Compound, Symmetry, Functional, Result, measured
chromium antimonate (CrSbO4), #65, r²SCAN+U, "holes' least distance to the next band, among the states near their edge 0.74 eV; hole mass in the lightest direction 2.10 mₑ; hole mass in the heaviest direction 5.02 mₑ; holes' distance to the next band at their edge 1.22 eV", -
BaPd2P2, P4/mmm, DFT-PBEsol, phonon-limited resistivity at 300 K 22 μΩ cm, -
Ra2H, #156, r²SCAN+rVV10, density 5.56 g/cm³; energy above competing phases 44 meV/atom; cohesive energy 2.13 eV/atom; states at Fermi level 0.42 per eV per atom, -
Bi2O2ICl, P4mm, "r²SCAN+rVV10, averaged at 300 K", mean hole mass 0.78 mₑ, -
Ti3PtN, P4/mbm, "r²SCAN+rVV10, from the Fermi surface", mean plasma frequency 3.09 eV, -
ScTiNbO6, P42, DFT-r2SCAN, static permittivity 46, -
SnPdBa2, #38, DFT-r2SCAN, net moment 0.0 μB/atom, -
fluorite-type SrCl2, Fm-3m, r²SCAN+rVV10, energy of formation -2.9 eV/atom, "formation enthalpy = -828.9 kJ/mol (cubic, 298 K)"
Pt2Tc2B, #156, r²SCANh, calculated band gap 0.0 eV, -
HgAgSbI6, #146, r²SCAN+rVV10, net moment 0.0 μB/atom, -
B2CN2, Cm, DFT-HSE06, calculated least direct gap 2.14 eV, -
PaWBeB, P212121, DFT-r2SCAN, net moment 0.0 μB/atom, -
AlGeF5, #4, DFT-r2SCAN, net moment 0.0 μB/atom, -
CdKSb, #62, HSE06+D3, energy of formation -0.5 eV/atom, -
Rb2MgGeBr6, P21/c, r²SCAN+rVV10, net moment 0.0 μB/atom, -
Cu2YSi2, #139, DFT-PBEsol, phonon-limited resistivity at 300 K along the best direction 8.67 μΩ cm; ratio of the highest to the lowest resistivity by direction 1.10; phonon-limited resistivity at 77 K by Ziman's formula 1.17 μΩ cm; rise of the phonon-limited resistivity with temperature at 300 K 0.39 % per K; Drude lifetime of the electrons at 300 K 20.2 fs; plasma energy in PBEsol 5.13 eV, -
GaTlCs2F6, #225, DFT-HSE06, calculated least direct gap 6.63 eV, -
LiPdH, I41md, DFT-PBEsol, net moment 0.0 μB/atom, -
Be2BrF3, #40, DFT-HSE06, calculated least direct gap 6.69 eV, -
Zn8BN, #156, DFT-PBEsol, energy of formation -0.2 eV/atom, -
Mn2ScB4, #71, DFT-r2SCAN, root-mean-square Fermi velocity 3.23 10⁵ m/s; excess of the majority spin's squared plasma frequency over the minority's 0.0 eV², -
KSnSb, P63mc, r²SCAN+rVV10, calculated Kane energy of the transition across the least direct gap 1.64 eV; calculated height of the onset of absorption above the band gap 0.69 eV, -
BaHSBr, #8, r²SCAN+rVV10, energy of formation -1.6 eV/atom, -
barium hexaselenohypodiphosphate (Ba2P2Se6), #14, "an independent-particle absorption spectrum (r²SCAN, shifted to HSE06's gap)", birefringence at 589 nm 0.137; refractive index at 589 nm 2.52; calculated height of the onset of absorption above the band gap 0.19 eV, -